DFT results

| formula | space group | system | theory | remark | S (300 K, doping 1e+18 cm⁻³) [μV/K] | S (300 K, doping 1e+19 cm⁻³) [μV/K] | S (300 K, doping 1e+20 cm⁻³) [μV/K] | S (300 K, doping 1e+21 cm⁻³) [μV/K] |
|---|---|---|---|---|---|---|---|---|
| CdGeP₂ chalcopyrite | - | electron transport | r2SCAN + spin-orbit coupling | - | -214 | -81 | -99 | -52 |
| Pb2CdUO6 | P21/c | electrons | HSE06 + spin-orbit coupling | The electrons are so heavy that they may hop rather than move in bands, which the calculation assumes | -752 | -554 | -356 | -166 |
| NASICON-type BaZr₄P₆O₂₄ | - | hole-type charge carriers | HSE06 + spin-orbit coupling | The holes are so heavy that they may hop rather than move in bands, which the calculation assumes | 776 | 578 | 379 | 182 |
| Cd₄SiS₆ | Cc | hole-type charge carriers | HSE06 + spin-orbit coupling | - | 600 | 403 | 219 | 91 |
| LaYO2Te | I4mm | holes | HSE06 + spin-orbit coupling | - | 644 | 446 | 253 | 84 |
| HfS2 | R-3m | holes | HSE06 + spin-orbit coupling | - | 603 | 405 | 207 | 52 |
| vacancy-ordered double perovskite PtCs₂I₆ | - | hole-type charge carriers | r2SCAN + spin-orbit coupling | The undoped crystal's own electrons and holes change the coefficient by 10 μV/K or more up to 10¹⁹ per cm³ at 600 K and up to 10²⁰ at 900 K, and the second set's often at heavier doping and lower temperature too. Those values, of which some even have their sign reversed, hang on the gap, and on giving electrons and holes the same relaxation time. r2SCAN usually makes a gap too narrow. HSE06 gives these bands a gap of 1.04 eV | 570 | 374 | 191 | 85 |
| VO2F | Pnma | electrons | r2SCAN + spin-orbit coupling | - | -697 | -498 | -303 | -132 |